DFT results

| crystal | space group | theory | refractive index at 589 nm (at 5° from a) | refractive index at 589 nm (nearly perpendicular to the ab plane) | refractive index at 589 nm (along b) |
|---|---|---|---|---|---|
| C11H18O4 | P21, #4 | r2SCAN+rVV10 shifted to the HSE06 gap | 1.59 | 1.62 | 1.63 |